Simulation summary

| Compound | Space group | System | Method | Work function [eV] |
|---|---|---|---|---|
| Mn3Ir(111) | Pm-3m, cubic | 4.1 Å thick film | rev-vdW-DF2 | 5.3 |